Crystal & System & Functional & Remark & Result \\
\hline
Rh(CH₂CHCH₂)(CO) on Al/Rh-terminated RhAl(110) & - & RPBE//rev-vdW-DF2 & the same calculation in rev-vdW-DF2 missed its lab check & formation energy ΔE_f with respect to solid rhodium and gaseous CH₄, H₂O and H₂ 4.54 eV \\
amorphous SiO2 with 4.1 OH per nm² & reaction O-H* + Ru(C6H6)(chd) → O-Ru(C6H6)(chd·H)* (Ru(C6H6)(chd) = (benzene)(1,3-cyclohexadiene)ruthenium) at a full inhibitor layer of acetic acid (bound by AcOH + OH* → C2H3O2* + H2O; 3.4 per nm²), 1.45 nm² cell & rev-vdW-DF2//r2SCAN+rVV10 & not checked against measurements; a spectator ligand has slipped on or left its metal; one patch of a glass that a learned potential made; the slab has a lower form & ΔE_TS (vs. separated reactants) 1.99 eV; energy barrier with respect to the adsorbed state 2.65 eV; transition-state energy difference between the inhibited and uninhibited surfaces (inhibited − uninhibited, each at its best site) 2.22 eV; ΔE_rxn (separated reactants → adsorbed products) 0.77 eV \\